an N vacancy with added F near the interface of Si3N4 on Si(001) (2.1 Å into the amorphous Si3N4 from interface 1) was studied in DFT-HSE06 (remark: one site in one model; a lower state of another sort isn't counted; includes a wider rearrangement of the stack; the defect moves or rebonds away from this site; not checked against measurements), where its E$_b$ (>0 bound) vs. interstitial F at 4.5 Å in a-Si$_3$N$_4$, E$_F$ = E$_{VBM}$(Si) equals 4.57 eV and its E$_{bind}$(F) referenced to F interstitial 4.5 Å deep in a-Si$_3$N$_4$, E$_F$ = (E$_V$ + E$_C$)/2 of Si, positive for binding equals 4.57 eV.